First-principles data

Ni6Cu3Sn2Sb [P-3m1] | r²SCAN | unit-cell edge length a: 4.189 Å | unit-cell parameter c: 10.24 Å | crystallographic density D_x: 9.626 g/cm^3 | ⟨d_NN⟩: 2.542 Å | smallest interatomic separation: 2.528 Å